DFT results

PBEsol predicts that TiO2 in its rutile form ((100) film at +1% biaxial strain, space group Pnn2, the ideal rutile cell's axes) (remark: the same calculation in PBEsol on the r2SCAN+rVV10 structure missed its lab check) has an ε∞,aa of 7.26, a clamped-ion permittivity along the b axis of 7.42 and a high-frequency relative permittivity parallel to the c axis of 8.63.